DFT results

Formula  Symmetry  System  Method  Energy relative to the unstrained structure [meV atom⁻¹]  Mean in-plane normal stress in the tension-positive convention [GPa]
ordered MoS1.25Se0.75  Cm  (100) biaxial strain, ε = -2.4%  PET-MAD-S 1.6+D3(BJ) (machine-learned potential)  18.09  -6.432